Compound; Symmetry; Case; Functional; Remark; Result
fluorinated monoclinic HfO2(-111), with 18.3 F per nm²; -; one impact of a neutral 25 eV Ne atom, incident along the normal, on a line that passes 1.14 Å from F 1.0 Å above the top and 1.30 Å from Hf 0.5 Å below the top, slab at 0 K, at the moment of the greatest force on the projectile; r2SCAN; "not checked against measurements; one trajectory, not a mean"; system potential energy measured from that of the unperturbed target and the free projectile 5.60 eV
gas-phase oxidative addition of GeH₄ to Ru(CO)₃ to form RuH(GeH₃)(CO)₃; -; -; PBE0-D3(BJ)//ωB97X-D3(BJ); the same calculation in ωB97M-V missed its lab check on activation energies; ΔHTS (298 K, singlet, step 2 of 2, vs. separated reactants) -123.7 kJ/mol
beta-gallia; C2/m; pair made of aluminum incorporated on the gallium sublattice and zinc incorporated on the gallium sublattice, charge +1, spin 1, on the Ga site with 4 O at a mean 1.84 Å and the Ga site with 6 O at a mean 2.00 Å, about C1 symmetry, nucleus: Al with 6 O at 1.87 to 1.99 Å, part of the defect, 1.97 Å from the atom with the most spin; HSE06; -; "²⁷Al CQ 3.06 MHz; quadrupole asymmetry parameter 0.77; spin density integrated over the atom's Voronoi cell -0.006 electrons; atomic s spin population ρs (PAW sphere) -0.002 electrons; p-projected spin magnetization within the atom's PAW sphere -0.003 electrons; d contribution to the site's PAW-sphere spin magnetisation -0.001 electrons"
amorphous phase of In-Ga-Zn-O with 3:1:1 cation stoichiometry; -; "Zn atom (bonded to 4 O; 2.42 Å from the defect) at an O vacancy with one H 2.7 Å away (charge -1; as H on metal; the missing O was bonded to 2 In and 1 Ga; the metals nearest to the vacant site are In at 1.5 Å, Ga at 1.7 Å, In at 2.9 Å, Zn at 3.2 Å and In at 3.3 Å)"; r2SCAN; "not checked against measurements; a learned potential made the glass; metals trap two of the electrons, and in HSE06 such forms are almost never as stable as charge +1; includes a lasting rearrangement of the glass; without the cell's charged background, about 0.2 eV higher per unit of positive charge; with the core hole its sign may differ"; "initial-state ΔBE(Zn 1s) vs. the Zn mean in the defect-free film -0.28 eV; initial-state Zn 1s core-level shift (CLS) from the same atom's binding energy in the pristine structure 0.20 eV"
bare NiAl(110); -; ordered monolayer of the alkyne C8H6 (R-C≡CH → RCC* + ½ H2, R = phenyl), 3.46 molecules per nm², 2 per cell; r2SCAN+rVV10 on rev-vdW-DF2 geometries; not checked against measurements; "reaction energy per molecule relative to the uncoated surface and gas-phase molecules (negative = favorable) -1.72 eV; work function of the bare surface 4.88 eV"
reaction Ru(EtCp)2* → Ru(EtCp)* + (EtCp)* on Al-terminated RuAl(100) precovered with 2.5 CH3 per nm²; -; simulation cell of 1.61 nm² in the surface plane; optB88-vdW//rev-vdW-DF2; "the same calculation in rev-vdW-DF2 missed its lab check on clean surfaces' barriers; the saddle has no imaginary mode on a rigid slab; DFT didn't follow the whole path"; "activation energy from the adsorbed reactant 2.27 eV; transition-state energy relative to the gas-phase reactant 1.02 eV"
AlN (wurtzite), Si content 6.25% of cation sites, compensating cation vacancies 2.08% of cation sites; -; (0001) film with εxx = εyy = +2% in the film plane, one Al₄₄Si₃N₄₈ SQS supercell, all dipoles reversed together via the layered hexagonal structure; LDA; not checked against measurements; "energy barrier for polarization reversal 238.3 meV per formula unit; energy of the polarization-reversed state with respect to the starting state, for a fixed dopant arrangement -0.3 meV per formula unit; switched charge density along c divided by two (Ps) 127.6 μC cm⁻²"
HfZrO4; Pc; Al on Hf's site next to Ti on Hf's site, polar orthorhombic phase, Hf and Zr in alternate (001) planes, charge -2, spin 1/2, about C1 symmetry, nucleus: Al with 6 O at 1.89 to 2.10 Å, part of the defect, 3.61 Å from the atom with the most spin; PBEsol on HSE06 geometries; -; "²⁷Al CQ -6.14 MHz; spin density integrated over the atom's Voronoi cell 0.001 electrons"
bare molybdenum (110) substrate; -; "band of the C-H stretch of CH bonded to two C and Mo (the lower in wavenumber of 2 such; one mode per cell) at the reacting site after the step aniline → NHPh* + H* (aniline dissociates at a bond to H), lateral cell size 1.1 nm²"; rev-vdW-DF2; the product may have lower forms; avg. bond length (stretching bonds) 1.104 Å
bare W(110) slab; -; F atom (bonded to H, and to W of the surface) of intact adsorbed HF, adsorbed at an areal density of 0.88/nm²; RPBE ΔSCF on r2SCAN+rVV10 geometries; "its lab check passed, but had no case like this; at best metastable, as a reacted form is lower"; F 1s core-level binding energy relative to EF (calibrated against one experimental peak) 686.16 eV
substitutional Ni on Si sites at the (113) twin boundary of C54-TiSi₂; -; 0.72 nm² of boundary area per solute atom, cell axes in order of increasing length a, b, c; PBEsol; not checked against measurements; solute segregation energy to the energetically preferred site from a substitutional site in bulk TiSi₂ (negative if bound) -2.14 eV
AlN (aluminum nitride); -; pair made of scandium incorporated on the aluminum sublattice and titanium incorporated on the aluminum sublattice, most stable geometry for each charge state; HSE06; not checked against measurements; "relaxation volume in charge state +1 with the Fermi level at the valence band maximum 9.6 Å3; relaxation volume in charge state +1 with the Fermi level at the conduction band minimum 16.6 Å3; dE_f/dε_∥ ((001) biaxial strain, tension positive, charge state +1, EF = E_VBM) -164 meV/%; dE_f/dε for uniaxial stress ∥ [100] (ε > 0 in tension, q = +1, EF = E_VBM, min. over orientations) -60 meV/%; max ∂E_form/∂ε for [100] uniaxial stress, tension positive, maximum taken over orientations, charge state q = +1, εF = VBM -54 meV/%"
IrSi; Pnma; Os migration by the vacancy mechanism, on Ir's site, paired with a vacancy of Ir, axes b < a < c, rich limits set by the pure elements or spontaneous vacancies, ignoring other compounds; PBEsol on r2SCAN geometries; "the same calculation in r2SCAN missed its lab check; an upper bound; diffusion in real samples may be far faster"; "activation energy of diffusion with equilibrium vacancies, Ir-rich 4.85 eV; activation energy of diffusion with equilibrium vacancies, Si-rich 3.40 eV"
the transition state of the gas-phase reaction Hf(CH3O)(MeCp)2(CH3) + HOSiH2OSiH2OH → Hf(OSiH2OSiH2OH)(CH3O)(MeCp)2 + CH4; -; "singlet path; path: direct proton transfer from the second OH; second reactant: a molecular model of a pair of neighbouring silanols; surface modeled: silica"; ωB97X-D3(BJ); -; "bond-breaking Hf···C distance 2.54 Å; Hf–C Mayer BO (bond being broken) 0.74; H-O distance (shorter breaking bond) 1.00 Å; H-O Mayer bond order (shorter breaking bond) 0.84; H-O distance (longer breaking bond) 1.07 Å; H-O Mayer bond order (longer breaking bond) 0.58"
MoCl₅* → MoCl₄* + Cl* on Mo-precovered, Si-terminated Mo₃Si(110) (17.7 Mo/nm²); -; simulation cell of 1.35 nm² in the surface plane; rev-vdW-DF2; "this method missed its lab check on clean surfaces' barriers; a reactant or product has no intact minimum; further bonds break past the saddle"; transition-state energy relative to the gas-phase reactant -8.06 eV
reaction CH₃CH₂CH₃* → CH₃CH₂CH₂* + H* on Al-terminated D023-ZrAl₃(110); -; -; harmonic transition-state theory on r2SCAN+rVV10//rev-vdW-DF2; the same calculation in rev-vdW-DF2 missed its lab check on barriers; "decadic logarithm of the forward rate coefficient in s⁻¹ at 200 °C -1.4; decadic logarithm of the forward rate coefficient in s⁻¹ at 300 °C 0.9; decadic logarithm of the forward rate coefficient in s⁻¹ at 400 °C 2.5; log10 of the reverse rate constant in s⁻¹ at 300 °C, per site at unit coverages 2.5; common logarithm of the reaction probability per molecule striking the surface from the gas at 300 °C -11.9"
clean MgO(100) surface; -; ordered monolayer of the sulfonic acid C4H10O3S (R-SO3H → RSO3* + H*, R = butyl, H* on a surface anion); BEEF-vdW on rev-vdW-DF2 geometries; "not checked against measurements; a small difference, which magnifies errors"; "incremental reaction energy per added molecule (3.25 → 3.79 nm⁻², negative if exothermic) 0.7 eV; incremental reaction energy per added molecule (3.79 → 4.55 nm⁻², negative if exothermic) -3.0 eV"
gaseous CuCl(NCMe); -; name: (acetonitrile)chlorocopper; PBE0-D3(BJ)//ωB97X-D3(BJ); "not checked against measurements; the ion may have a lower form"; adiabatic electron affinity (AEA) for forming the rearranged anion 0.57 eV
gas-phase ligand exchange GeH4 + Al(N(CH3)2)3 → GeH3N(CH3)2 + AlH(N(CH3)2)2; -; -; r2SCAN-D4//ωB97X-D3(BJ); "not checked against measurements; the saddle lies below the separated products"; ΔH‡ (298 K, singlet path, vs. separated reactants) 43.9 kJ/mol
Mo(C₆H₆)₂(ads) on clean Ru(0001); -; molecularly adsorbed at 0.99 per nm²; r2SCAN+rVV10; "partly dissociated, with a bond stretched by over 18%; at best metastable, as a reacted form is lower in r2SCAN+rVV10"; "largest Δd(Mo-C) on adsorption 2.393 Å; maximum adsorption-induced C–C bond length change 0.067 Å; largest Δd(C-H) on adsorption 0.025 Å"
rearranged form of bare β-Si3N4(0001); -; one impact of a neutral 35 eV Ar atom, incident along the normal, aimed at a point 0.1 Å from the highest Si atom, on a line that passes 0.10 Å from Si 0.6 Å below the top and 1.66 Å from N at the top, slab at 0 K, at the moment of the greatest force on the projectile; r2SCAN+rVV10 on r2SCAN geometries; "not checked against measurements; one trajectory, not a mean"; system potential energy measured from that of the unperturbed target and the free projectile 19.45 eV
amorphous In-Ga-Zn oxide (In:Ga:Zn = 5:1:6); -; "Zn atom (bonded to 4 O; 3.22 Å from the defect) at an O vacancy holding one H (charge +1; as H on metal; the missing O was bonded to 4 Zn; nearest metals Zn at 1.9 Å, Zn at 1.9 Å, Zn at 1.9 Å, Zn at 2.2 Å and Ga at 3.4 Å)"; HSE06 on r2SCAN geometries; "such values missed their lab check; a learned potential made the glass"; ⁶⁷Zn NQCC (C_Q) 22.9 MHz
bare (111) surface of cubic bixbyite In₂O₃; -; Cl atom (bonded to Hf, and to In of the surface) of intact adsorbed HfCl4, adsorbed at an areal density of 0.56/nm²; HSE06 ΔSCF on r2SCAN+rVV10 geometries; "not checked against measurements; partly dissociated, with a bond stretched by over 18%; at best metastable, as a reacted form is lower"; ΔBE(Cl 2p3/2) vs. Cl bonded to Hf in HfCl₄(g) -2.43 eV
Ga_Mo point defect in suspended monolayer 2H-MoTe₂; -; -; rev-vdW-DF2; "a lower bound, as the guest's own compounds aren't counted; not checked against measurements"; "neutral-state formation energy at Mo-rich chemical potentials, with solid gallium as the Ga source 2.93 eV; neutral-state formation energy at Te-rich chemical potentials, with solid gallium as the Ga source 2.39 eV"
aqueous H₂O₂ + W(O)₂(OH)(NHW(O)₂(OH)) reaction that gives W(O)₂(OH)(NH₂) + W(O)₂(OH)(OOH); -; in pure water, 1 M undissociated molecules, continuum solvation only; DLPNO-CCSD(T)/CBS//B3LYP-D4 plus ωB97M-V/SMD solvation; checked against only a few measurements; ΔrG(25 °C) -43.5 kJ/mol
the reaction HI* → H* + I* on Si-terminated MnP-type RhSi(011) (axes b < a < c) precovered with 8.8 I per nm²; -; 1.58 nm² cell; rev-vdW-DF2; "this method missed its lab check on clean surfaces' barriers; the barrier may be too high, as the path starts above the reactants' lowest state; the barrier may be too low, as DFT didn't follow the whole path"; "activation energy from the adsorbed reactant 1.01 eV; transition-state energy relative to the gas-phase reactant 0.69 eV"
W₂C (tungsten semicarbide); P3̄1m; iron incorporated on the carbon sublattice, most favorable crystallographically distinct site, rich conditions limited only by the pure elements or spontaneous vacancies, no other intermetallics or compounds included; PBEsol on r2SCAN geometries; not checked against measurements; "solution energy of Fe under W-rich conditions, relative to bulk Fe 3.30 eV; solution energy of Fe under C-rich conditions, relative to bulk Fe 3.51 eV"
amorphous ZrF4; -; ligand transfer F* + Si(CH3)4 → CH3* + SiF(CH3)3, which hands CH3 to a top Zr atom (originally bonded to 6 F), 1.39 nm² cell; rev-vdW-DF2//r2SCAN+rVV10; "not checked against measurements; one site of one small amorphous model"; "adsorption energy before reaction (negative if bound) -0.38 eV; ΔE (separated reactants → separated products) 0.85 eV; E(adsorbed products) − E(separated reactants) 0.07 eV; desorption energy of the volatile product 0.78 eV"
electron-impact ionization of Sb(tBu)Cl₂ in the gas phase with cleavage to tBu⁺ + neutral SbCl₂, leaving 2 free electrons; -; -; r2SCAN-D4//ωB97X-D3(BJ); not checked against measurements; Eth (thermochemical, 0 K) 8.74 eV
organosilicate glass (SiCOH) with one methyl group to three Si (modelled as Si30C10O55H30); -; reaction Si-CH3 + H2S → Si-SH + CH4 of one molecule with one Si-CH3 bond, at one 1.84 Å bond picked for a low transition state, with the attacked Si bonded to 3 O and 1 C, and the leaving C to 3 H and 1 Si at angles of 111°, 111° and 111° to the bond; PBE0-D3(BJ) on r2SCAN+rVV10 geometries; the glass is a bond-switching model; "theoretical band gap at Γ of the host cell before the molecule is added 7.95 eV; theoretical Γ-point band gap of the supercell in the pre-reaction complex 6.59 eV; theoretical electronic gap of the cell at k = 0 in the transition state (TS) 5.70 eV; theoretical Eg(Γ) of the product cell 6.64 eV"
initially bare GaN(10-10), after replacing 4.1 N per nm² by 3 F each; -; 0.99 nm² cell; rev-vdW-DF2//r2SCAN+rVV10; -; vacuum-level shift ΔE_vac from the unmodified surface, with the slab-interior potential as reference 2.39 eV
the reaction TaBr* → Ta* + Br* on Al-terminated Al3Ta(110) precovered with 17.9 Ta per nm²; -; 1.4 nm² cell; rev-vdW-DF2; -; "Ta-Br bond length in the transition state (breaking bond) 3.47 Å; magnitude of the imaginary vibrational wavenumber at the saddle point, slab kept rigid 31 cm^-1; net Bader charge of the adsorbate at the transition state -0.80 e; ZPE difference between transition state and initial state 0.00 eV"